With DD-RSH-CAM, we obtain for the N vacancy (VN) in Zn4P6N12S [I-43m] (remark: further charges may be stable) an E(1+/3+) - E_VBM of 1.02 eV, an E_CBM - E(1+/3+) of 5.83 eV, an E(1-/1+) - E_VBM of 3.74 eV, an E_CBM - E(1-/1+) of 3.11 eV, an E(2-/1-) - E_VBM of 6.33 eV and an E_CBM - E(2-/1-) of 0.51 eV.
With r2SCAN with HSE06 band edges, we obtain for an Al-for-Mg substitution (AlMg) in Mg3MoN4 (magnesium molybdenum nitride) [Pmn21] (4b site (0.25, 0.33, 0.5), in equilibrium with the compound's decomposition products) (remark: further charges may be stable) a formation energy (E_F = E_g/2) of 0.47 eV.
Calculations on Ca2SiF8(110) [C2/m] (outermost layer F, subsurface Ca, from the bulk band edges) with DFT-r2SCAN yield an EA of -0.56 eV.
Calculations on full-Heusler Fe2TiSi(111) (outermost layer Ti, subsurface Fe, from the bulk band edges) with DFT-r2SCAN yield an EA of 2.50 eV.
Calculations on a random solid solution of Mg0.114Cd0.886Se [F-43m] with r2SCAN+rVV10 yield an atomic volume of 28.1 Å3/atom.
Calculations on a Li-for-Sr substitution (LiSr) in BaSr2F6 (barium strontium fluoride) [I4/mmm] with r2SCAN with HSE06 band edges (remark: further charges may be stable) yield a ZPL (e⁻ capture at q = 0) of 5.91 eV, a lattice relaxation energy for electron capture by the 0 charge state of 2.88 eV, a mean phonon energy E_ph for capture of an electron by the 0 charge state of 44 meV, a lower bound on the HR factor for electron capture at charge 0 of 64.8, a classical nonradiative multiphonon (NMP) barrier for electron capture in charge state 0 of 0.80 eV and a vertical emission energy for radiative electron capture by the 0 state of 3.03 eV.
With DFT-r2SCAN, we obtain for SrAgAsO4(112) [Cmcm] (outermost layer O, subsurface O) a mean tensile surface stress (τ_11 + τ_22)/2 of 1.2 N/m.
Calculations on AgAlTeSe(110) [I212121] (outermost layer AgAlTe2, subsurface Se, from the bulk band edges) with r2SCAN+rVV10 yield an E_vac − E_VBM of 5.72 eV.
With DFT-HSE06, we obtain for the (001) surface of keatite (SiO2) [P43212] (ending in half a plane of O over half a plane of O, O, 3 Si, O, 2 O, 2 O, O, 3 Si, O, 2 O, 2 O, O, 3 Si, O and 2 O, from the bulk band edges) an EA of 3.43 eV. Experimentally, SiO2 (amorphous) has an electron affinity of 0.9 eV (300 K, approximate).
Calculations on a N-for-O substitution complexed with a N-for-O substitution (NO–NO) in theta-Al2O3 with DFT-HSE06 yield an E_bind (E_F at the VBM, isolated defects minus complex) of 1.57 eV, an E_bind (E_F at midgap, isolated defects minus complex) of 0.76 eV, an E_bind (E_F at the CBM, isolated defects minus complex) of -0.59 eV and an E_bind (neutral pair from neutral constituents, isolated defects minus complex) of 2.02 eV.
Calculations on the O vacancy complexed with a N-for-O substitution (VO–NO) in bixbyite In2O3 [Ia-3] with PBE0 yield a metastable E(1+/2+) - E_VBM of 1.32 eV.
With DFT-r2SCAN, we obtain for the (110) surface plane of Cs3MgH5 (cesium magnesium hydride) [I4/mcm] (outermost layer a half layer of Cs2H2, subsurface Cs, from the bulk band edges) an E_vac − E_VBM of 3.29 eV.
With r2SCAN with HSE06 band edges, we obtain for a N-for-O substitution (NO) in Ca4P6O19 [P-1] (2i site at (0.39, 0.73, 0.72), under the growth conditions most favorable for the defect) a formation energy (E_F = E_g/2) of 0.35 eV.
Calculations on melilite-type Ba2CoGe2O7(101) (outermost layer O (out of GeO), subsurface Ba, 2 O, Ge (out of GeO) and CoO) with r2SCAN+U yield a calculated band gap energy at the crystal face of 2.85 eV.
Calculations on the Mg vacancy complexed with a Na-for-Mg substitution (VMg–NaMg) in rocksalt MgO with DFT-HSE06 (remark: shallow levels aren't counted) yield a highest thermodynamically stable charge state of 1 e and a q_min (most negative stable charge) of -3 e.
Calculations on the neutral Te vacancy (VTe) in PdTe2 (palladium telluride) [P-3m1] (Te-rich limit) with r2SCAN+rVV10 yield an unrelaxed formation energy E_f of 1.62 eV and a Δμ_tot of 0.0 μ_B.